Calculations on the reaction HfCl4 → HfCl3* + Cl* at a full inhibitor layer of ethanol (bound by EtOH + OH* → C2H5O* + H2O; 5.9 per nm²), less one molecule per cell, on amorphous HfO2 with 6.7 OH per nm² (1.19 nm² cell) with HSE06-D3(BJ)//r²SCAN+rVV10 (remark: not checked against measurements; one patch of a glass that a learned potential made) yield a final-state energy with products adsorbed, relative to reactants at infinite separation of -1.21 eV.
Calculations on the gas-phase reaction PdMe2(tmeda) → PdMe2 + tmeda (tmeda: tetramethylethylenediamine) with PBE0-D3(BJ) yield an interatomic distance from palladium to the nitrogen atom of the leaving ligand in the reactant of 2.245 Å, a total Wiberg-Mayer bond order to the leaving ligand of 0.35, a q_Bader(LG), reactant (LG = leaving group) of 0.20 e and a ΔE_elec for dissociation into unrelaxed fragments of 199 kJ mol⁻¹.
Calculations on a Zn atom (bonded to 4 O; 3.87 Å from the defect) at an O vacancy holding one H (charge -1; as H on metal; the missing O was bonded to 2 In and 1 Ga; nearest metals In at 1.9 Å, Ga at 1.9 Å, In at 2.1 Å, Zn at 3.9 Å and Zn at 3.9 Å) in low-density a-InGaZnO₄ (ρ = 5.53 g/cm³) with r²SCAN (remark: not checked against measurements; a learned potential made the glass; metals trap two of the electrons, and in HSE06 such forms are almost never as stable as charge +1; without the cell's charged background, about 0.2 eV higher per unit of positive charge; with the core hole its sign may differ) yield a Zn 1s binding energy shift in the initial-state approximation, relative to the Zn mean in the pristine film of -0.04 eV and a Zn 1s BE shift (initial state only, same atom, defective minus pristine) of 0.02 eV.
Calculations on the reaction 2 As (top layer) → As2(g) + a dimer vacancy (desorption of a group V dimer) at the two atoms of one dimer (bare As and bare As) on clean GaAs(001)-c(4×4)β, strained by −3.0% in its plane (mid-block dimer, 1.20 nm² periodic cell) with r²SCAN+rVV10 (remark: not checked against measurements; for the first to leave a perfect terrace) yield a reaction energy including product desorption of 4.90 eV.
With ωB97M-V//ωB97X-D3(BJ), we obtain for gaseous RuS3 (name: ruthenium trisulfide) (remark: not checked against measurements; unsure, as CCSD(T) disagrees; the double hybrid and the other functionals disagree; spin-contaminated) an adiabatic ionization potential with rearrangement of the cation of 7.96 eV.
Calculations on the reaction N-H* + SiH2I2 → N-SiH2I* + HI on a-Si₃N₄ surface bearing 4.3 NH₂ groups and 4.3 NH groups per nm² (A = 1.16 nm² per cell) with r²SCAN+rVV10 (remark: not checked against measurements; its edge-sharing tetrahedra may be unusually reactive; one patch of a glass that a learned potential made; the slab has a lower form) yield a reaction energy between isolated reactants and isolated products of -0.27 eV.
With ωB97M-V//r²SCAN+rVV10 with a CCSD(T) cluster correction, we obtain for the etch step (*Ge)GeF3 + HF(g) → *GeH + GeF4(g) (HF breaking the last Ge-Ge back bond; once the site has reacted with 2 HF) on Si₀.₅Ge₀.₅(100)-(2×1) slab with every dimer atom bonded to a single H (surface area of 1.22 nm² per cell) (remark: not checked against measurements; one random arrangement of the alloy) an initial-state adsorption energy E_ads (negative values indicate binding) of -0.36 eV, a ΔE (separated reactants → separated products) of 0.32 eV, an energy of the adsorbed product state with respect to the separated reactants of 0.00 eV and a desorption energy of the product molecule of 0.32 eV.
With RPBE//rev-vdW-DF2, we obtain for the reaction CH2C(O)CHNCH2O* → CH2NCHC(CH2)O* + O* on Cu(111) an activation energy (Ea) relative to the adsorbed reactant state of 1.16 eV.